Computed values

We ran r²SCAN on HSE06 geometries on Be incorporated on the Ga sublattice in beta-gallium oxide (Q = +1, S = 1, Ga site, CN 4, avg. d(Ga–O) = 1.84 Å, ~C1) (remark: a lower, rearranged state exists) and found that its total net spin on beryllium atoms is -0.02 electrons, its total net spin on gallium atoms is -0.04 electrons and its total net spin on oxygen atoms is 2.06 electrons.
When a single Pt adatom at a close-packed step of W(110) is calculated with GGA-PBEsol (remark: the same calculation in r2SCAN+rVV10 missed its lab check on metal adatoms), the step-foot adsorption energy, E_ads = E(slab+atom) − E(slab) − E(atom) is -7.443 eV.
When an orthorhombic (Pca2_1) Hf₀.₅Zr₀.₅O₂(001) ferroelectric capacitor with W(110) electrodes at zero bias (8 cation planes thick, ordered alloy, bcc W strained to fit the film, abrupt single-domain model, polarization counted from cubic fluorite, with Zr in place of all the outermost cations at its top interface, polarized away from the top interface) is calculated with r²SCAN+rVV10 (remark: not checked against measurements), the out-of-plane electric field E_film (negative if opposed to the polarization P) is 2.5 MV/cm.
When a defect pair of Si incorporated on the Ge sublattice and Y incorporated on the Ge sublattice in α-quartz germanium dioxide (charge 0, spin 1/2, about C1 symmetry, nucleus: Ge with 4 O at 1.73 to 1.74 Å, 4.42 Å from the atom with the most spin) is calculated with HSE (remark: a lower, rearranged state exists), the germanium-73 quadrupole coupling constant (QCC) is 8.01 MHz, the electric field gradient asymmetry parameter is 0.75 and the Voronoi spin population of the atom is 0.000 electrons.
When Pd on Al's site in α-Al2O3 in R-3c (charge -1, spin 1, about C3 symmetry, nucleus: Al with 6 O at 1.89 to 1.95 Å, 2.68 Å from the atom with the most spin) is calculated with HSE (remark: the isotropic part lacks core polarization), the ²⁷Al principal hyperfine constant A_ii (smallest in magnitude) is -1.67 MHz, the intermediate-magnitude principal value of the ²⁷Al hyperfine tensor is -3.81 MHz and the ²⁷Al principal hyperfine constant A_ii (largest in magnitude) is -3.81 MHz.
We ran HISS on V_Ga near the interface of Al₂O₃ with the (110) face of In₀.₅Ga₀.₅As (1.0 Å from interface 1 toward the In₀.₅Ga₀.₅As bulk, top (110) In₀.₅Ga₀.₅As/Al₂O₃ boundary, bonds to 3 As + 1 O) (remark: one site in one model; the defect moves or rebonds away from this site; includes a wider rearrangement of the stack; not converged with the cell's size; the same calculation in HSE06 missed its lab check) and found that its effective U for charge state +2 is -0.04 eV, its effective U for charge state +1 is 0.68 eV and its effective U for charge state 0 is -0.50 eV.
When an O atom (bonded to 4 In; 3.85 Å from the defect) at interstitial H (charge +1; as a hydroxyl; nearest metals Ga at 2.4 Å, In at 2.6 Å, Ga at 2.7 Å, Ga at 3.1 Å and Ga at 3.2 Å) in amorphous In-Ga-Zn oxide (In:Ga:Zn = 3:2:1) is calculated with HSE06 on r²SCAN geometries (remark: such values missed their lab check; a learned potential made the glass; includes a lasting rearrangement of the glass), the C_Q (e²qQ/h) of ¹⁷O is 2.04 MHz.
When decomposition of Al(CH₃)₂Cl* to Al(CH₃)₂* + Cl* on Al/Ir-terminated IrAl(110) preloaded with 7.8 Cl/nm² (A = 1.02 nm²) is calculated with harmonic transition-state theory on optB88-vdW//rev-vdW-DF2 (remark: the same calculation in rev-vdW-DF2 missed its lab check on clean surfaces' barriers; the layer rearranges into a higher form than its reference, and a lower one may exist; no saddle was found on the path; may be too fast, as any rise to the separated fragments isn't counted), the log10 of the reactive sticking probability at 300 °C, assuming no blocking by the layer is -24.9.